Q: What does r2SCAN, quasi-harmonic to first order give for BeB2O4 [P-1]?
A: The mean linear thermal expansion at 300 K by r2SCAN is 3.0 10⁻⁶/K, the mean linear thermal expansion from 300 to 1000 K by r2SCAN is 5.7 10⁻⁶/K, the mean Grüneisen parameter at 300 K by r2SCAN is 0.85 and the thermal pressure coefficient at 300 K by r2SCAN is 2.25 MPa/K.

Task: estimate the r2SCAN, quasi-harmonic to first order result for AlBS3 [P6_3].
Answer: mean linear thermal expansion at 300 K by r2SCAN 6.0 10⁻⁶/K, mean linear thermal expansion from 300 to 1000 K by r2SCAN 7.1 10⁻⁶/K, mean Grüneisen parameter at 300 K by r2SCAN 0.26 and thermal pressure coefficient at 300 K by r2SCAN 0.33 MPa/K

Task: estimate the r2SCAN, quasi-harmonic to first order result for Lu2FeCo3 [P4332].
Answer: mean linear thermal expansion at 300 K by r2SCAN 11.8 10⁻⁶/K, mean linear thermal expansion from 300 to 1000 K by r2SCAN 12.2 10⁻⁶/K, mean Grüneisen parameter at 300 K by r2SCAN 1.62 and thermal pressure coefficient at 300 K by r2SCAN 4.34 MPa/K

Task: estimate the r2SCAN, quasi-harmonic to first order result for LuScO3 [R-3].
Answer: mean linear thermal expansion at 300 K by r2SCAN 6.4 10⁻⁶/K, mean linear thermal expansion from 300 to 1000 K by r2SCAN 7.7 10⁻⁶/K, mean Grüneisen parameter at 300 K by r2SCAN 1.26 and thermal pressure coefficient at 300 K by r2SCAN 3.28 MPa/K

Q: What does r2SCAN, quasi-harmonic to first order give for CaB2C14 [Fmm2]?
A: The mean linear thermal expansion at 300 K by r2SCAN is 3.1 10⁻⁶/K, the mean linear thermal expansion from 300 to 1000 K by r2SCAN is 4.7 10⁻⁶/K, the mean Grüneisen parameter at 300 K by r2SCAN is 0.22 and the thermal pressure coefficient at 300 K by r2SCAN is 0.30 MPa/K.

Task: estimate the r2SCAN, quasi-harmonic to first order result for Ag6ZnSi [P-6m2].
Answer: mean linear thermal expansion at 300 K by r2SCAN 25.4 10⁻⁶/K, mean Grüneisen parameter at 300 K by r2SCAN 3.10 and thermal pressure coefficient at 300 K by r2SCAN 7.58 MPa/K

Task: estimate the r2SCAN, quasi-harmonic to first order result for Sc3Se2S2 [C2/m].
Answer: mean linear thermal expansion at 300 K by r2SCAN 11.8 10⁻⁶/K, mean linear thermal expansion from 300 to 1000 K by r2SCAN 12.7 10⁻⁶/K, mean Grüneisen parameter at 300 K by r2SCAN 1.27 and thermal pressure coefficient at 300 K by r2SCAN 2.29 MPa/K

Task: estimate the r2SCAN, quasi-harmonic to first order result for Na7Sr8Mg9 [R-3m].
Answer: mean linear thermal expansion at 300 K by r2SCAN 27.2 10⁻⁶/K, mean Grüneisen parameter at 300 K by r2SCAN 1.21 and thermal pressure coefficient at 300 K by r2SCAN 1.38 MPa/K